Calculated properties

- NbWSe4 in Cmmm, No. 65: DFT (PBEsol) mean atomic volume 22 Å³/atom
- ordered HgS0.5Te0.5 in Cm, No. 8: SevenNet-0 (machine-learned potential) mean atomic volume 32 Å³/atom